Task: estimate the PBEsol ΔSCF on r2SCAN+rVV10 geometries result for a Si atom (in Cl2Si; bonded to 2 Cl, and to O and Ir of the surface) of reacted SiHCl3 (split into Cl2Si (on Ir and O), H (on O) and Cl (on Ir)) on Ir(111)-(2×2) with 0.25 ML of O in fcc sites (coverage 0.98 per nm²) (remark: not checked against measurements; other products may be lower).
Answer: Si 2p3/2 binding energy shift vs. gaseous SiHCl₃ (reference Si bonded to H and 3 Cl) after adding the work function of the surface without the adsorbate -2.30 eV

Q: What does HSE06 on r2SCAN geometries give for an In atom (bonded to 5 O; 3.48 Å from the defect) at interstitial H (charge -1; as a hydroxyl; nearest metals Ga at 2.5 Å, In at 2.7 Å, Zn at 3.0 Å, In at 3.4 Å and In at 3.5 Å) in amorphous InGaZnO₄ cooled from the melt at 270 K/ps (remark: such values missed their lab check, which had only other elements; a learned potential made the glass; it may ionize in a larger cell; metals trap two of the electrons, and in HSE06 such forms are almost never as stable as charge +1)?
A: The ¹¹⁵In quadrupolar coupling constant C_Q is 316 MHz.

Task: estimate the harmonic transition-state theory on rev-vdW-DF2 result for the reaction iPr-amd* + HI* → HiPr-amd* + I* on Cu(111) (HiPr-amd: N,N'-diisopropylacetamidine, iPr-amd: N,N'-diisopropylacetamidinate) (remark: this method missed its lab check on barriers; probably too high; no saddle, as the path falls straight to the products).
Answer: log10 of the forward rate coefficient in s⁻¹ per surface site at 200 °C, for unit coverages of the reactants 12.7, log10 of the forward rate coefficient in s⁻¹ per surface site at 300 °C, for unit coverages of the reactants 12.8, log10 of the forward rate coefficient in s⁻¹ per surface site at 400 °C, for unit coverages of the reactants 12.8 and base-10 logarithm of the per-site reverse rate constant in s⁻¹ at 300 °C and unit coverages -0.8

Q: What does optB88-vdW//r2SCAN+rVV10 give for the reaction Hf(NMe2)4 → Hf(NMe2)3* + NMe2* (Hf(NMe2)4 = tetrakis(dimethylamido)hafnium) at a full inhibitor layer of 1,3-diisopropylimidazol-2-ylidene (bound by IiPr → C9H15N2* + ½ H2; 1.3 per nm²) on bare W(110) (1.48 nm² cell) (remark: not checked against measurements; from a constrained structure, not a true saddle; the top may be a constrained point on the way into the layer)?
A: The apparent barrier (transition state vs. separated reactants) is -0.15 eV, the activation energy E_a referenced to the adsorbed state is 1.10 eV and the transition-state energy difference between the inhibited and uninhibited surfaces (inhibited − uninhibited, each at its best site) is 2.82 eV.

Q: What does HISS + one-dimensional multiphonon theory with HSE06 coupling give for substitutional S in Si (net spin 1 μB at charge +1 and 0 μB at charge 0) (remark: from an extrapolated curve; other routes probably dominate; such values missed their lab check badly, and real capture can be far faster)?
A: The electron capture cross-section σ_n at 300 K via direct multiphonon emission, defect charge q = +1 before capture is 1.9e-16 cm².

Q: What does RPBE//rev-vdW-DF2 give for TiCl₂ on Si/Ti-terminated Ti₅Si₃(0001) (remark: the same calculation in rev-vdW-DF2 missed its lab check; its magnetic state may differ from rev-vdW-DF2's; the program warned about an electronic state; some starts fell apart, so it may be short-lived)?
A: The E_form (ref. Ti(s), HCl(g), H₂(g)) is -3.96 eV.

Q: What does LAK on r2SCAN+rVV10 geometries give for nitrogen-doped 2H-MoSe₂ (P63/mmc) at a doping level of 5.0×10²⁰ atoms/cm³ (1.56% Se-site substitution) (bulk layered crystal, periodic array of neutral dopants, at the undoped r2SCAN+rVV10 lattice, no spin-orbit coupling) (remark: not checked against measurements; its carriers are neither clearly free nor bound)?
A: The doping-induced shift of the lowest level of the split conduction band edge (minority spin) is 0.038 eV, the share of the minority-spin CBM spectral weight carried by the lowest split level is 77 %, the doping-induced conduction-band-edge shift ΔE_c for the second-lowest split component (minority spin) is 0.157 eV and the minority-spin spectral weight of the second-lowest CBM sublevel is 14 %.

Q: What does RPBE-D3//r2SCAN+rVV10 give for BuOH adsorbed on amorphous SiO2 with 4.1 Si-CH3 per nm² (coverage 0.69 per nm², intact) (remark: not checked against measurements; one small patch, and a learned potential made the glass)?
A: The adsorption energy, defined as E(adsorbate/surface) − E(surface) − E(free adsorbate) is -0.61 eV.

Task: estimate the r2SCAN-D4//ωB97X-D3(BJ) result for the gas-phase dissociation SnFCl → SnF + Cl (remark: not checked against measurements).
Answer: bond cleavage energy at 0 K 4.09 eV

Task: estimate the ωB97X-D3(BJ) result for gaseous GeHF3⁻ (doublet, anion of: trifluorogermane).
Answer: E_ZPE 0.349 eV, harmonic frequency of the softest vibrational mode 158 cm-1 and maximum harmonic vibrational wavenumber 1979 cm-1

Task: estimate the HSE06 (partly with r2SCAN force constants) + T-matrix and Boltzmann transport result for N-site H in InN (charge +2, no free-carrier scattering, 1e20 defects/cm³) (remark: the same calculation in r2SCAN missed its lab check on dopants that give free carriers; the defect's scattering is probably a little low; rough, as an atom is too loosely held to be harmonic).
Answer: lattice thermal conductivity perpendicular to the c axis at 300 K 42.5 W/mK and lattice contribution to the thermal conductivity in the c direction at 300 K 43.0 W/mK

Q: What does r2SCAN+rVV10 give for a 6-atom W cluster on bare α-MoO3(010) (lowest form found, unreacted with the surface) (remark: this method missed its lab check; an atom lies within the surface; rests on an intact structure that is metastable against reacting with the surface)?
A: The formation energy per atom relative to the bulk metal is 1.79 eV, the mean adsorption energy per atom relative to free atoms (positive = exothermic) is 6.56 eV and the fragmentation energy into adsorbed clusters of 3 and 3 atoms is -1.42 eV.

Task: estimate the r2SCAN+rVV10 with PBEsol's Born charges and ε∞ result for a rutile cell of 16 TiO₂ formula units in which 1 Ca and 2 Ta occupy Ti sites (lowest arrangement found, stress-free, space group P1, the ideal rutile cell's axes a ≤ b, single domain at 0 K and fixed strain) (remark: this method missed its lab check; the rutile cell can't hold a distortion that may lower it; functionals disagree on how polar it is; the cell is polar, so this may be a frozen ferroelectric's response; undoped rutile TiO2 comes out much too soft).
Answer: smallest principal component of the static permittivity tensor 133, second-largest eigenvalue of the total (electronic + ionic) dielectric tensor 139 and largest principal component of the total (electronic + ionic) static dielectric tensor 249

Q: What does optB88-vdW//rev-vdW-DF2 give for SiCl₂CH₃(ads) → SiClCH₃(ads) + Cl(ads) on Si-terminated NiSi₂(111) (remark: the same calculation in rev-vdW-DF2 missed its lab check)?
A: The intrinsic activation energy of the surface step, from the adsorbed reactant is 0.94 eV.

Q: What does r2SCAN give for an O atom (bonded to 1 In, 1 Ga and 1 Zn; 2.87 Å from the defect) at an O vacancy (charge 0; the missing O was bonded to 3 Ga; nearest metals Ga at 1.6 Å, Ga at 1.6 Å, Ga at 2.4 Å, Ga at 3.2 Å and Zn at 3.4 Å) in amorphous In-Ga-Zn oxide (In:Ga:Zn = 1:2:1) (remark: such values missed their lab check; a learned potential made the glass)?
A: The ¹⁷O C_Q is 4.70 MHz and the asymmetry parameter η of the electric field gradient tensor is 0.69.

Task: estimate the HSE06 ΔSCF on r2SCAN+rVV10 geometries result for a surface Hf atom (bonded to 6 O, and to N of the adsorbate; 0.9 Å below the adsorbate-free surface's top heavy atom) beside reacted SiH2(NHtBu)2 (split into C4H12NSi (on Hf and O) and C4H10N (on Hf)) on pristine monoclinic HfO₂(1̄11) (coverage 0.76 per nm²) (remark: its lab check passed, but had no case like this; its calibration, in a metal, may not carry over; other products may be lower; less sure for a transition metal in a compound).
Answer: Hf 4f7/2 BE (vs. E_vac of the adsorbate-free surface, one-point calibration to experiment) 21.84 eV

Task: estimate the HSE06 on r2SCAN geometries result for an O atom (bonded to 1 In, 1 Ga and 2 Zn at 1.84 to 2.19 Å) in amorphous mixed oxide of indium, gallium and zinc in the atomic proportions 1:3:6 (defect-free, quenched sample 1) (remark: such values missed their lab check; a learned potential made the glass; the sign means little, as η is near 1).
Answer: ¹⁷O C_Q -3.89 MHz

Task: estimate the RPBE//rev-vdW-DF2 result for the H-transfer step from adsorbed SiH₂F₂ to the Mo(321) surface, SiH₂F₂* → SiHF₂* + H* (remark: not checked against measurements).
Answer: ΔE_r (each adsorbed species calculated separately) -0.78 eV

Q: What does rev-vdW-DF2 give for the reaction between adsorbed cyclo[C(C(C)(CH₃))CHCHC(CO)CHCH] and adsorbed O that yields adsorbed cyclo[C(C(C)(CH₂))CHCHC(CO)CHCH] and OH on Ru(101̄1)?
A: The C-H separation at the saddle point for the dissociating bond is 1.42 Å, the length of the forming H-O bond in the transition state is 1.19 Å, the absolute value of the transition-state imaginary frequency, frozen slab is 1213 cm-1, the net adsorbate charge at the transition state from Bader analysis is -2.17 e and the ΔE_ZPE‡ for the forward reaction is -0.14 eV.

Q: What does r2SCAN+rVV10 give for the reaction Si-O + NH3 → Si-NH2 + H-O of one molecule with one Si-O bond in organosilicate glass (SiCOH) with one methyl group to three Si (modelled as Si30C10O55H30) (at one 1.63 Å bond picked for a low transition state, with the attacked Si bonded to 4 O, and the leaving O to 2 Si at an angle of 126° to the bond, at the transition state) (remark: the glass is a bond-switching model)?
A: The imaginary frequency (rest of the glass fixed) is 135 cm-1, the distance of the departing oxygen atom from the attacked silicon atom is 2.43 Å, the distance between the attacked Si and the N of the molecule is 1.82 Å, the N(molecule)–H(transferred) distance is 1.11 Å and the interatomic distance between the departing O and the migrating H is 1.44 Å.

Task: estimate the scalar-relativistic MP2 result for the isolated neutral Mo–Hf diatomic system (lowest electronic state found, relative to the separate atoms) (remark: not checked against measurements; lacks spin-orbit coupling, which matters here; less sure, as one determinant describes the pair poorly).
Answer: energy relative to the separated atoms at R = 2.2 Å -3.777 eV

Task: estimate the LAK on r2SCAN geometries result for a Ga atom (bonded to 5 O; 2.58 Å from the defect) at interstitial H (charge +1; as a hydroxyl; nearest metals Ga at 2.6 Å, Zn at 2.6 Å, Ga at 2.6 Å, Ga at 2.9 Å and Ga at 3.3 Å) in amorphous In-Ga-Zn oxide (In:Ga:Zn = 2:3:1) (remark: such values missed their lab check; a learned potential made the glass; the sign means little, as η is near 1).
Answer: C_Q(⁷¹Ga) -18.7 MHz

Q: What does scalar-relativistic PBE0 give for the isolated neutral Ga–Hg diatomic system (lowest electronic state found, head-on collision, by centre-of-mass energy) (remark: not checked against measurements)?
A: The closest-approach distance at 1000 eV is 0.677 Å and the closest-approach distance at 3000 eV is 0.4994 Å.

Task: estimate the r2SCAN result for the (213̄0)-oriented 180° domain wall in SiC with the wurtzite structure (an IDB* with a kink every 2½ cells, whose step moves those kinks, at -2% biaxial strain across the polar axis) (remark: not checked against measurements).
Answer: domain-wall energy 574.6 mJ/m², barrier to domain-wall propagation by one step, whole wall moving together 424.6 mJ/m² and polarisation difference between the two domains separated by the wall 399.5 μC/cm²

Q: What does PBEsol ΔSCF on r2SCAN+rVV10 geometries give for a surface Co atom (bonded to 7 Si, and to N of the adsorbate; 0.6 Å below the adsorbate-free surface's top heavy atom) beside intact adsorbed N2O on bare CoSi₂(111) slab whose topmost trilayer is Si–Co–Si (coverage 0.91 per nm²) (remark: its lab check passed, but had no case like this; at best metastable, as a reacted form is lower)?
A: The Co 2p3/2 binding energy shift relative to the substrate peak is 0.06 eV.

Q: What does RPBE on r2SCAN geometries give for Co substituting for Al at the (111) coherent twin boundary in cubic Al (No. 225) (remark: not checked against measurements)?
A: The segregation energy at the site closest to the fault plane (negative = bound) is 0.040 eV and the segregation energy at the lowest-energy site near the fault (negative = bound) is -0.021 eV.

Task: estimate the optB88-vdW//rev-vdW-DF2 result for the decomposition of the NH adsorbate to H and N adatoms on silicon-terminated Mo₃Si(110) (remark: not checked against measurements).
Answer: ΔE_r (each adsorbed species calculated separately) 0.79 eV

Task: estimate the PBE0-D3(BJ)//ωB97X-D3(BJ) result for the Al(AsH₃)⁻ + Cl dissociation channel of electron attachment to an isolated AlCl(AsH₃) molecule (remark: not checked against measurements).
Answer: thermodynamic threshold energy at 0 K 4.27 eV

Q: What does ωB97M-V/C-PCM//B3LYP-D4 with no outer waters give for the reaction [Cu(H₂O)₄]⁺ + C₅H₅N ⇌ [Cu(C₅H₅N)(H₂O)₂]⁺ + 2 H₂O in water (ligand, in any protonation state: pyridine) (remark: the same calculation in ωB97M-V/SMD missed its lab check)?
A: The lg K for complex formation at 25 °C is 4.8.

Task: estimate the ωB97M-V//ωB97X-D3(BJ) result for the gas-phase dissociation InMe(vinyl)⁺ → InMe + C2H3⁺ (remark: not checked against measurements).
Answer: dissociation energy D_0 4.02 eV

Q: What does HSE06 on r2SCAN geometries give for an O atom (bonded to 3 In; 3.09 Å from the defect) at an O vacancy holding two H (charge +2; as one H on metal and a hydroxyl; the missing O was bonded to 3 In and 1 Zn; nearest metals Zn at 1.9 Å, In at 2.1 Å, In at 2.2 Å, In at 2.4 Å and In at 3.6 Å) in amorphous mixed oxide of indium, gallium and zinc in the atomic proportions 4:1:1 (remark: such values missed their lab check; a learned potential made the glass)?
A: The ¹⁷O C_Q is 5.23 MHz.

Q: What does PBEsol give for La-doped monoclinic Hf₀.₅Zr₀.₅O₂ (P21/c) with La on 6.25% of cation sites and charge-compensating vacancies on 1.56% of O sites (clamped to the polar phase's (001) plane at 0% biaxial strain, in its own lowest orientation, one quasi-random Hf15Zr15La2O63 cell) (remark: not checked against measurements)?
A: The tr(ε^S)/3 (static, relative) is 20.1, the static ε^S_33 in the film frame, long axis along the normal and twofold axis in the plane is 17.0, the tr(ε_∞)/3 is 5.14, the minimum principal value of the static relative permittivity tensor at fixed strain is 16.7, the intermediate principal clamped static permittivity ε^S is 21.5 and the maximum principal value of the clamped static dielectric tensor (constant strain) is 22.2.